{"formula": "BHF₂* → BHF* + F* on Mo(321)", "xc": "rev-vdW-DF2", "F–B distance in the transition state, breaking bond [Å]": 1.74, "transition-state imaginary-mode wavenumber with immobile slab atoms, sign dropped [cm^-1]": 237, "net Bader charge of the adsorbate at the transition state [e]": -0.91, "ZPVE correction to the forward barrier height [eV]": -0.03}
{"formula": "In₀.₅Ga₀.₅P coherently grown on (001)-oriented GaAs", "case": "Ga atom (bonded to 4 P at 2.38 to 2.39 Å; 2.1 Å into the In0.5Ga0.5P from the interface) in a stack", "xc": "HSE06 ΔSCF", "remark": "atoms' shifts narrowly missed their lab check; one small model of the interface; the alloy is an ordered stand-in; includes this model's interface dipole", "Ga 2p core-level shift with respect to the mean binding energy in the GaAs interior [eV]": 0.13}
{"formula": "amorphous InZnO_x (In/Zn = 2/1)", "case": "In atom (neighbours O at 2.10, 2.11, 2.14, 2.17, 2.21 and 2.34 Å; nearest metal Zn at 3.12 Å; 2.91 Å from the defect) at interstitial H (charge 0; as H on metal; nearest metals Zn at 1.8 Å, Zn at 1.9 Å, Zn at 2.4 Å, In at 2.6 Å and In at 2.9 Å)", "xc": "LAK on r²SCAN geometries", "remark": "a learned potential made the glass; the structure isn't a minimum in HSE06; the isotropic part lacks core polarization; this form is never the stable one in HSE06", "isotropic ¹¹⁵In HFCC [MHz]": -50.3, "¹¹⁵In HFCC (smallest-magnitude principal component) [MHz]": -48.8, "middle eigenvalue of the In-115 hyperfine matrix (ordered by magnitude) [MHz]": -49.7, "¹¹⁵In A-tensor principal value (largest by absolute value) [MHz]": -52.6}
{"formula": "Cu₂O(100) with a bridging OH density of 5.6 nm⁻², as a model of the native oxide on Cu", "case": "reaction Mo(MeCp)(CO)2(NO) → Mo(CO)2(NO)* + MeCp* (Mo(MeCp)(CO)2(NO) = dicarbonyl(methylcyclopentadienyl)(nitrosyl)molybdenum), supercell area 1.43 nm², p_gas = 10 Pa", "xc": "transition-state theory on rev-vdW-DF2//r²SCAN+rVV10", "remark": "this method missed its lab check on sticking probabilities; the product can fall back, so it assumes a further step that takes 1 s; with estimated vibrations", "log10 of the site-normalized net reaction rate in s⁻¹ at 150 °C, with competing channels neglected": -25.9, "log10 of the site-normalized net reaction rate in s⁻¹ at 250 °C, with competing channels neglected": -23.8, "log10 of the site-normalized net reaction rate in s⁻¹ at 350 °C, with competing channels neglected": -22.3, "log10 of the site-normalized net reaction rate in s⁻¹ at 450 °C, with competing channels neglected": -21.3}
{"formula": "gas-phase dissociative ionization e⁻ + SiEt(NMe2)3 → Si(NMe2)3⁺ + C2H5 + 2 e⁻", "xc": "PBE0-D3(BJ)//ωB97X-D3(BJ)", "remark": "not checked against measurements", "reaction threshold energy from thermochemistry at 0 K [eV]": 8.53}
{"formula": "interstitial B at the Σ9 (221)[1-10] symmetric tilt grain boundary in fluorite CoSi2", "case": "0.79 solute atoms per nm²", "xc": "r²SCAN + Landauer transport", "remark": "this method missed its lab check on pure metals' clean boundaries; may not be converged", "increase in resistance-area product over the clean boundary [fΩ m²]": -0.14, "resistance-area product [fΩ m²]": 1.84, "average electron reflection coefficient [%]": 59.9, "Landauer G/A [×10¹⁵ S/m²]": 0.3259}
{"formula": "tetragonal (P42/nmc) Hf0.5Zr0.5O2 with Gd on 6.25% of the cation sites and compensating vacancies on 1.56% of the O sites", "case": "clamped to the polar phase's (111) plane at 0% biaxial strain, in its own lowest orientation, one quasi-random Hf15Zr15Gd2O63 cell", "xc": "r2SCAN", "remark": "the same calculation in r2SCAN+rVV10 missed its lab check; the tetragonal cell is distorted, and is tetragonal only on average", "one third of the trace of the static dielectric tensor at fixed strain": 37.9, "static relative permittivity perpendicular to the film plane, strain held fixed, 4-fold axis inclined about 55° to the normal": 40.6, "lowest principal clamped static permittivity ε^S": 23.5, "intermediate principal component of the static permittivity tensor (clamped)": 37.9, "maximum principal static dielectric constant, strain-clamped": 52.2}
{"formula": "amorphous Ga-Zn oxide (Ga:Zn = 1:2)", "case": "Zn atom (neighbours O at 1.94, 1.95, 2.01 and 2.09 Å; nearest metal Zn at 2.85 Å; 4.9 Å from the defect) at an O vacancy (charge +1; the missing O was bonded to 1 Ga and 2 Zn; nearest metals Ga at 1.9 Å, Zn at 2.2 Å, Zn at 2.3 Å, Zn at 3.3 Å and Zn at 3.4 Å)", "xc": "HSE06 on r²SCAN geometries", "remark": "not checked against measurements; a learned potential made the glass; the isotropic part lacks core polarization; this form is never the stable one in HSE06", "A_iso(⁶⁷Zn) [MHz]": 13.9, "smallest-magnitude ⁶⁷Zn A-tensor principal component [MHz]": 13.2, "intermediate-magnitude principal value of the ⁶⁷Zn hyperfine tensor [MHz]": 13.4, "⁶⁷Zn hyperfine coupling Azz (largest-magnitude principal value) [MHz]": 15.2}
{"formula": "a-In–Ga–Zn–O with cation ratio In:Ga:Zn = 1:3:2", "case": "Ga atom (bonded to 5 O; 3.55 Å from the defect) at an O vacancy (charge +2; the missing O was bonded to 2 In and 1 Zn; nearest metals In at 2.2 Å, In at 2.5 Å, Zn at 2.7 Å, Ga at 3.4 Å and Ga at 3.5 Å)", "xc": "r2SCAN", "remark": "not checked against measurements; a learned potential made the glass; includes a lasting rearrangement of the glass; without the cell's charged background, about 0.2 eV higher per unit of positive charge; with the core hole its sign may differ", "Ga 1s BE shift (initial state only) vs. mean Ga BE of the defect-free film [eV]": 0.17, "initial-state ΔBE(Ga 1s) vs. the same atom without the defect [eV]": 0.37}
{"formula": "gaseous AsH2Cl⁺", "case": "doublet, cation of: chloroarsine", "xc": "ωB97X-D3(BJ)", "distance between the central As atom and a coordinating H atom [Å]": 1.503, "r(As-Cl) [Å]": 2.056, "θ_Cl-As-H [°]": 108, "bond angle ∠(H–As–H) [°]": 112}
{"formula": "N(CH₃)₂ on Ir(111) with 9.7 preadsorbed F atoms per nm²", "case": "lateral cell area: 1.03 nm²", "xc": "rev-vdW-DF2", "Bader charge on the adsorbate (net) [e]": 0.13, "adsorption-induced work function change [eV]": -1.14, "maximum harmonic vibrational wavenumber of the adsorbate [cm^-1]": 3030}
{"formula": "Si(001)-(2×1) with all other surface sites capped by H", "case": "reaction SiH2(g) → SiH2* (addition to dangling bonds; the Si atom bridges the two sites) at the two atoms of one dimer (bare Si and bare Si), lateral cell area of 2.36 nm²", "xc": "rev-vdW-DF2//r²SCAN+rVV10", "remark": "not checked against measurements; a structure isn't fully relaxed", "product energy referenced to the separated reactants [eV]": -3.43}
{"formula": "Ga-terminated GaAs(001) capped with Al₂O₃", "case": "Ga atom (bonded to 2 O at 1.85 to 1.95 Å and 2 As at 2.46 to 2.48 Å; 0.5 Å into the GaAs from the interface) in a stack", "xc": "r²SCAN ΔSCF on HSE06 geometries", "remark": "atoms' shifts narrowly missed their lab check; one small model of the interface", "Ga 2p core-level shift with respect to the mean binding energy in the GaAs interior [eV]": 0.38}
{"formula": "the (210) twin boundary in monoclinic HfO2", "xc": "r2SCAN", "remark": "a lower structure may exist", "minimum Hf-Hf separation [Å]": 3.12, "d_min(Hf-O) [Å]": 1.94, "minimum O-O separation [Å]": 2.41}
{"formula": "Al-substituted rutile TiO₂ (8-f.u. supercell, 2 Al_Ti, 1 oxygen vacancy)", "case": "lowest arrangement found, (110) film strained 50% of the way to the lattice of SnO2, space group Cm, the ideal rutile cell's axes a ≤ b, single domain at 0 K and fixed strain", "xc": "LDA", "remark": "the same calculation in r2SCAN+rVV10 missed its lab check; functionals disagree on whether it's polar; the cell is polar, so this may be a frozen ferroelectric's response; undoped rutile TiO2 comes out much too soft", "mean static dielectric constant ε0": 70.4, "static k value in the film thickness direction": 69.0, "static dielectric tensor component εaa": 88.6, "static dielectric tensor component εbb": 88.6, "c-axis static κ": 33.9}
{"formula": "amorphous SiO₂ with 1.4 × 10¹⁴ free OH groups/cm²", "case": "etch step (*O)3Si(OH) + HF(g) + HF(g) → (*O)2SiF(OH) + *OH + HF(g) (HF breaking the Si-O back bond, with a second HF as the proton's relay), Si site, reactant r(Si-O) = 1.62, 1.63, 1.65, 1.66 Å, rupture of the 1.66 Å bond, A_cell = 1.45 nm²", "xc": "r²SCAN+rVV10", "remark": "one patch of a glass that a learned potential made; one site of one small amorphous model; the surface is metastable, as it has a lower form", "zero-point energy correction to the TS energy with respect to the isolated reactants [eV]": 0.09, "zero-point energy correction to the reaction energy from separated reactants to separated products [eV]": 0.12}
{"formula": "CH₃CH(CH₃)OH* → CH₃CH(CH₃)O* + H* on W(110)", "xc": "RPBE//rev-vdW-DF2", "remark": "not checked against measurements", "reaction energy relative to isolated adsorbed species, without coadsorbate interactions [eV]": -1.19}
{"formula": "gas-phase dissociative ionization e⁻ + InF3(thf) → InF2(thf) + F⁺ + 2 e⁻", "case": "thf: tetrahydrofuran", "xc": "ωB97M-V//ωB97X-D3(BJ)", "remark": "not checked against measurements", "reaction threshold energy from thermochemistry at 0 K [eV]": 22.17}
{"formula": "perovskite SrTiO₃:Na,F (1 Na_Sr + 1 F_O per 8 f.u.)", "case": "most favorable arrangement found, cell and ions relaxed, space group Cm (No. 8), referred to pseudo-cubic axes a ≤ b ≤ c", "xc": "r²SCAN+rVV10", "remark": "not checked against measurements", "cell length a [Å]": 3.892, "unit-cell edge length b [Å]": 3.892, "lattice parameter c [Å]": 3.897, "cell volume per formula unit [Å³]": 59.03, "average inter-octahedral bond angle at the shared anions [°]": 169.9, "largest departure of a unit-cell angle from 90° [°]": 0.1}
{"formula": "gaseous AlMePh⁻", "case": "anion of: methyl(phenyl)aluminium", "xc": "ωB97M-V//ωB97X-D3(BJ)", "spin multiplicity of the lowest electronic state": 1}
{"formula": "the reaction NH2* + O* → NH* + OH* on Rh(211)", "xc": "optB88-vdW//rev-vdW-DF2", "remark": "the same calculation in rev-vdW-DF2 missed its lab check", "activation barrier with respect to the separately adsorbed reactants [eV]": 1.15}
{"formula": "neutral Mo atom interacting with a neutral Ba atom in vacuum", "case": "lowest state identified, spin-unrestricted SCF", "xc": "scalar-relativistic r²SCAN", "mean-square total spin ⟨S²⟩ at a distance of 0.35 Å": 2.01, "mean-square total spin ⟨S²⟩ at a distance of 0.4 Å": 2.01, "mean-square total spin ⟨S²⟩ at a distance of 0.45 Å": 2.01, "mean-square total spin ⟨S²⟩ at a distance of 0.5 Å": 2.01, "mean-square total spin ⟨S²⟩ at a distance of 0.6 Å": 2.00, "mean-square total spin ⟨S²⟩ at a distance of 0.7 Å": 6.07}
{"formula": "gaseous Hf(NMe2)3(NiPr2)", "xc": "PBE0-D3(BJ)", "dipole moment of the molecule, μ [D]": 0.43, "E_HOMO [eV]": -5.59, "computed energy difference between the LUMO and the HOMO [eV]": 5.32, "zero-point vibrational correction [kJ mol⁻¹]": 1149.8, "standard absolute molar entropy, 298 K [J/(mol K)]": 718, "harmonic IR peak position of the most intense band [cm^-1]": 2958}
{"formula": "clean (010) facet of β-Ga₂O₃", "case": "reaction GaCl3(CO)* + 3 H* (on O) → Ga vacancy holding 3 H + GaCl3(CO)(g) at a top Ga atom (originally bonded to 3 O), A = 1.37 nm² per surface cell", "xc": "r²SCAN+rVV10", "remark": "not checked against measurements; a state may be metastable; the surface is metastable, as it has a lower form", "desorption energy (E_des) of the etch product [eV]": 2.60}